Simulation summary

Within LAK on r²SCAN geometries, a Ga atom (bonded to 4 O; 3.53 Å from the defect) at an O vacancy (charge +2; the missing O was bonded to 1 In and 2 Ga; nearest metals Ga at 2.4 Å, In at 2.5 Å, Ga at 2.9 Å, Ga at 2.9 Å and Ga at 3.3 Å) in amorphous phase of In-Ga-Zn-O with 1:4:1 cation stoichiometry (remark: such values missed their lab check; a learned potential made the glass) is found to have a C_Q (e²qQ/h) of ⁷¹Ga of 21.2 MHz.
Si_Hf–V_O complex at the 180° (010) domain wall in orthorhombic Pca2_1 Hf0.5Zr0.5O2 (with the tetragonal pattern reversed and the polar layers in register, which is locally Pbca, cations ordered in planes that alternate along c, charge 0, defect at (0, 0, 0) and (0.25, -0.25, 0.25) of the non-polar parent's cell, 3-fold O site, one defect per 53 Å² of wall) was studied in PBEsol on r²SCAN+rVV10 geometries (remark: not checked against measurements; the defect partly reverses its neighbours), where its defect binding energy at the domain wall, where positive values favor binding equals -0.023 eV and its absolute domain-to-domain energy difference of the defect equals 0.000 eV.
gaseous GeCl3 (name: trichlorogermyl radical) was studied in ωB97M-V//ωB97X-D3(BJ), where its proportion of Cl 3p character in the vertically ionised molecular orbital equals 47 %, its proportion of Ge 4p character in the vertically ionised molecular orbital equals 25 %, its proportion of Ge 4s character in the vertically ionised molecular orbital equals 24 % and its root-mean-square radius of the orbital emptied on vertical ionisation equals 2.0 angstrom.
t-Hf0.5Zr0.5O2:Ga (P42/nmc) with 6.25% Ga on the cation sublattice and 1.56% charge-compensating V_O on the O sublattice (polar-phase (001) in-plane lattice, ε_∥ = 0%, this phase in its lowest-energy epitaxial orientation, single quasirandom Hf15Zr15Ga2O63 supercell) was studied in HSE06 on r²SCAN+rVV10 geometries (remark: not checked against measurements; the tetragonal cell is distorted, and is tetragonal only on average), where its computed E_gap (counting any defect levels) equals 5.76 eV.
Within rev-vdW-DF2, fluorine atom replacing selenium in a free-standing InSe monolayer (remark: its spin or shape changed in this method; not checked against measurements) is found to have a zero-charge defect formation energy, reservoirs F2 gas and elemental solid Se of -1.45 eV.
Within RPBE, regular Hf-O bond near the a-HfO2/a-InGaZn4O7 interface (0.9 Å into the amorphous HfO2 from interface 1, total charge 0, reaction: Hf-O + H2 → Hf-H + H-O) (remark: one path at one site in one model; an end point may not be fully relaxed; the path dips below its start; not checked against measurements) is found to have an IS energy referenced to the separated reactants, neutral site and gas-phase H2 of 2.05 eV.
Within r²SCAN+rVV10, the reaction Zr-O + H2 → Zr-H + H-O of one molecule with one Zr-O bond in amorphous ZrO2 (at one 2.01 Å bond picked for a low transition state, with the attacked Zr bonded to 7 O, and the leaving O to 2 Zr at an angle of 150° to the bond, in the product) (remark: a learned potential made the glass; other bonds change too; the attacked bond doesn't fully break) is found to have a net charge on the attacked Zr by Bader partitioning of 2.62 e, a Bader charge on the leaving O atom of -1.31 e, a Bader charge of the molecule's attacking hydrogen of -0.52 e and a partial charge (Bader) on the transferred H of 0.64 e.
A C atom (in C4H10Ga; bonded to 2 H, C and Ga) of reacted GaEt3 (split into C4H10Ga (on W) and C2H5 (on W)) on pristine W(110) (adsorbed at a surface density of 0.88 × 10¹⁴ per cm²) was studied in RPBE ΔSCF on r²SCAN+rVV10 geometries (remark: not checked against measurements; other products may be lower), where its core-level C 1s binding-energy shift (relative to C bonded to 2 H, C and Ga in gaseous GaEt3, after adding the adsorbate-free surface's work function) equals -1.07 eV.
Al(N(CH3)2)F2 fragment on the aluminum/Ir-terminated IrAl(110) surface was studied in r²SCAN+rVV10//rev-vdW-DF2 (remark: the same calculation in rev-vdW-DF2 missed its lab check), where its adsorption energy E_ads (negative = bound) equals -2.90 eV and its energy of formation from Al(s), CH4(g), NH3(g), HF(g) and H2(g) equals -3.69 eV.
Within r²SCAN on HSE06 geometries, the point defect O_i in low quartz (SiO2) (charge +1, spin 1/2, about C1 symmetry, nucleus: Si with 4 O at 1.60 to 1.63 Å, 4.03 Å from the atom with the most spin) (remark: the isotropic part lacks core polarization) is found to have an isotropic part of the ²⁹Si hyperfine tensor of 0.95 MHz and an anisotropic part b of the silicon-29 hyperfine interaction (where A∥ = a + 2b) of -0.19 MHz.
tetragonal (P42/nmc) HfO2 with Eu on 12.5% of the cation sites and compensating vacancies on 3.12% of the O sites (stress-free, one quasi-random Hf28Eu4O62 cell) was studied in r²SCAN+rVV10 (remark: the tetragonal cell is distorted, and is tetragonal only on average), where its volume/cation equals 33.75 Å^3.
Within hybrid DFT (HSE06), a single N-for-O substitution in amorphous-phase InGaZnO4 (n-type limit (E_F at the CBM), chemical potentials set by ½N2 and ½O2, original first shell of the O site: Zn at 1.91 Å, In at 2.16, 2.16 and 2.29 Å) (remark: a learned potential made the glass; not checked against measurements, and a related check on crystals missed; one site in one model) is found to have an E_f (q = +1) of 6.30 eV and an E_f (q = -1) of 3.95 eV.